According to harmonic transition-state theory on rev-vdW-DF2, the reaction Ir(C2H4)2(acac)* → Ir(C2H4)(acac)* + C2H4* on Ir(111) (acac: acetylacetonate) (remark: this method missed its lab check on barriers; it probably has a faster way to split; DFT didn't follow the whole path) has a log10 of the forward rate coefficient in s⁻¹ at 200 °C of 8.7, a log10 of the forward rate coefficient in s⁻¹ at 300 °C of 9.4, a log10 of the forward rate coefficient in s⁻¹ at 400 °C of 9.9, a base-10 logarithm of the per-site reverse rate constant in s⁻¹ at 300 °C and unit coverages of 1.6 and a log10 of the reaction probability per gas-surface collision at 300 °C of 0.0.
At the transition-state theory on r²SCAN+rVV10 level, acetic acid adsorbed on bare Co(0001) surface (in-plane cell area 0.84 nm², pressure of the gas 10 Pa) shows a lg θeq for molecular adsorption at 250 °C, with no reactions considered of -4.4.
At the LAK with a full core hole on r²SCAN geometries level, an O atom (neighbours Ga at 1.82 Å (which has 4 O), Zn at 1.91 Å (4 O), In at 2.27 Å (6 O); 1.47 Å from the defect) at an O vacancy (charge +2; the missing O was bonded to 1 In and 2 Ga; nearest metals Ga at 1.9 Å, Ga at 2.2 Å, In at 2.3 Å, Zn at 2.8 Å and Zn at 2.9 Å) in InGaZnO4 in the amorphous phase (remark: such values missed their lab check; a learned potential made the glass) shows a change in oxygen K-edge X-ray absorption onset energy from that of the same atom without the defect of 0.03 eV and an O K-edge XAS spectral centroid relative to that of the same atom in the absence of the defect of -0.24 eV.
At the r²SCAN-D4//ωB97X-D3(BJ) level, gaseous CoCl2(SMe2) (name: dichloro(dimethyl sulfide)cobalt) (remark: not checked against measurements; a ground state's spin is unsure) shows an adiabatic ionization energy of 8.26 eV.
At the TASK on r²SCAN geometries level, B-doped 4H-SiC (P6₃mc, 1.56% of Si sites substituted, 7.6×10²⁰ cm⁻³) (ordered array of neutral impurities on hexagonal (h) sites, 4 nearest-neighbor C, pure host's r2SCAN lattice, local symmetry 3m, spin-orbit coupling neglected) (remark: not checked against measurements; another form is close in energy, and other methods may prefer it) shows an impurity potential seen by holes 0.14 eV from EV at a crystal momentum transfer of 0.59 Å⁻¹ (rms matrix element × V_cell) of 82 eV Å³.
According to ωB97M-V//ωB97X-D3(BJ), the gas-phase dissociative ionization e⁻ + WCl5(NH2) → WCl4(NH2) + Cl⁺ + 2 e⁻ (remark: not checked against measurements) has a minimum energy thermochemically required for the reaction at 0 K of 14.68 eV.
According to LDA, the polar o-phase of ZrO2 (Pca2₁) (monodomain (111) film at a biaxial strain of +1%, Voigt axes set with 1 on the long axis and 3 on the polarization vector counted from the fluorite structure) (remark: not checked against measurements) has an effective thin-film piezoelectric coefficient d33,f (substrate-clamped, along the surface normal) of -1.31 pm/V.
According to scalar-relativistic PBE0, the isolated neutral Tc–Ta diatomic system (ΔE = E_pair − ΣE_atom, lowest electronic state identified) (remark: not checked against measurements; lacks spin-orbit coupling, which matters here) has a potential energy of interaction with the atoms 1.1 Å apart of 123.3 eV, a potential energy of interaction with the atoms 1.2 Å apart of 71.39 eV, a potential energy of interaction with the atoms 1.3 Å apart of 39.76 eV, a potential energy of interaction with the atoms 1.4 Å apart of 20.42 eV, a potential energy of interaction with the atoms 1.5 Å apart of 8.759 eV and a potential energy of interaction with the atoms 1.6 Å apart of 1.939 eV.